First-principles data

[DD-RSH-CAM] CuAu-I GaAlAs2, substitutional Nb on the Al site (NbAl), an ordered alloy: distance from the Nb atom to its nearest neighbour, As (charge +2) = 2.46 Å, displacement of the Nb atom from the lattice site (charge +2) = 0.03 Å, distance from the Nb atom to its nearest neighbour, As (charge +1) = 2.50 Å, displacement of the Nb atom from the lattice site (charge +1) = 0.03 Å, distance from the Nb atom to its nearest neighbour, As (charge 0) = 2.53 Å, displacement of the Nb atom from the lattice site (charge 0) = 0.02 Å